Calculated properties

Fr2Pd3Te4 [Fmmm], (110) surface, 11.9 Å film by GGA-PBEsol => surface energy 0.56 J m-2
PtCoFe2(100) surface [I-4m2], 7.2 Å thin film by HISS (remark: doubtful: it includes the strain energy of another functional's geometry) => surface energy 1.52 J m-2
NiPdSb(110) surface [F-43m], 6.2 Å thin film by WC (remark: doubtful: it includes the strain energy of another functional's geometry) => surface energy 1.34 J m-2
Zn3Y(001) surface [Pnma], 9.9 Å thin film by HSE (remark: doubtful: it includes the strain energy of another functional's geometry) => surface energy 1.24 J m-2
SnMnTl2Cl6(11-20) surface [R-3], 14.8 Å thin film by r²SCAN (remark: not the ground state) => surface energy 0.11 J m-2
TaYGe(100) surface [P4/nmm], 10.0 Å thin film by HSE (remark: doubtful: it includes the strain energy of another functional's geometry) => surface energy 1.91 J m-2
LaSrSi4(100) surface [I-4m2], 8.7 Å thin film by MS-PBEl (remark: doubtful: it includes the strain energy of another functional's geometry) => surface energy 0.88 J m-2
RuNb2Si2(100) surface [P4/mbm], 6.1 Å thin film by r2SCAN+rVV10 => surface energy 2.88 J m-2